Calculated properties

We ran r2SCAN on BaCsP (F-43m) and found that its net moment is 0.00 μB/atom.
When RbAlO2 (Pbca) is calculated with r2SCAN, the density is 3.89 g/cm³, the energy above competing phases is -161 meV/atom and the cohesive energy is 5.29 eV/atom.
We ran the Boltzmann equation for a metal (on r2SCAN's electron-phonon coupling, with PBEsol's spin-orbit correction) on Pt2PdZr (Cmcm) (spin-orbit: if heavy) and found that its phonon-limited resistivity at 300 K in r2SCAN, with any correction for spin-orbit coupling is 26.83 μΩ cm, its phonon-limited resistivity at 300 K along the best direction in r2SCAN, with any correction for spin-orbit coupling is 22.53 μΩ cm, its ratio of the highest to the lowest resistivity by direction in r2SCAN, with any correction for spin-orbit coupling is 1.53, its mean free path of electrons at 300 K is 26.8 nm, its Drude lifetime of the electrons at 300 K in r2SCAN, with any correction for spin-orbit coupling is 28.7 fs and its resistivity at 300 K of a square wire 8 nm wide in r2SCAN, with any correction for spin-orbit coupling is 50.6 μΩ cm.
We ran r2SCAN on Zn2Pt2Ca2SrP4 (P-3m1) and found that its ratio of the middle to the lowest plasma frequency is 15.9.
When Ga2CoMg (I4/mmm) is calculated with r2SCAN+rVV10, the energy of formation is -0.05 eV/atom.
We ran DD-RSH-CAM with spin-orbit coupling on BeSeO4 (C2221) and found that its calculated band gap is 9.06 eV.
We ran r2SCAN+U on TiLaSbO6 (P6322) and found that its calculated band gap is 3.63 eV.
We ran rev-vdW-DF2 on Y2SnSe2 (P4/nmm) and found that its net moment is 0.00 μB/atom.